Computed values

We ran r2SCAN+U on TiVO4 (I41md) and found that its maximum IR mode intensity is 7353 km/mol per formula unit, its total IR intensity per unit volume is 258.96 km/mol per Å³, its strength of the most intense infrared absorption line normalised to the summed strength of all lines is 47 % and its maximum zone-center phonon frequency without the nonanalytic correction is 819 cm^-1.